First-principles data

fcc Sn, [111] axis strained uniaxially by -1.2%; GGA-PBEsol; near-Fermi-level density of states (DOS, window half-width ≈ 0.2 eV): 0.529 states/eV per atom; Fermi velocity averaged over the Fermi surface: 14.98 10⁵ m/s
SrWO3 [Pm-3m], on the lattice of BaWO3; r2SCAN meta-GGA; near-Fermi-level density of states (DOS, window half-width ≈ 0.2 eV): 0.350 states/eV per atom; Hill-averaged shear modulus GH: 74.78 GPa; Hill Young's modulus EH: 196.0 GPa; elastic modulus C11: 331.7 GPa; elastic modulus C12: 93.03 GPa; elastic modulus C44: 54.18 GPa
rock-salt HfN, lattice fixed to that of HfC; GGA-PBE; near-Fermi-level density of states (DOS, window half-width ≈ 0.2 eV): 0.342 states/eV per atom; Fermi velocity averaged over the Fermi surface: 9.891 10⁵ m/s
SiPb [No. 119]; LDA (VWN); near-Fermi-level density of states (DOS, window half-width ≈ 0.2 eV): 0.501 states/eV per atom; Fermi velocity averaged over the Fermi surface: 11.42 10⁵ m/s